[r2SCAN+rVV10] a free-standing (101) film of 3 cation layers cut from monoclinic (P21/c) Hf0.5Zr0.5O2, Hf and Zr in alternate planes, bare (remark: not checked against measurements; the film left that phase as it relaxed, and what it became depends on the search): cation interlayer distance d_2,3, counted from the higher-vacuum-level face = 1.075 Å